DFT results

With DFT (PBEsol), we obtain for BaHfAsPO8 (Cm) an enthalpy of mixing ΔH_mix from the C2/m end members BaHfP2O8 and BaHfAs2O8 of 3.981 meV atom⁻¹.